First-principles data

Th2MnN3 (No. 12) was studied in optB86b-vdW, where its density of states within about 0.4 eV of the Fermi energy equals 0.459 states/eV per atom and its maximum local spin moment equals 2.020 μB.
Ti6AlSiC4 (No. 187) (at 8 GPa) was studied in r2SCAN+rVV10, where its density of states within about 0.4 eV of the Fermi energy equals 0.285 states/eV per atom.